Computed values

CaNiSi2 (P63/mmc), (11-20) surface, 3.8 Å film / DFT (LDA) (remark: doubtful: it includes the strain energy of another functional's geometry) / surface energy 1.43 J/m²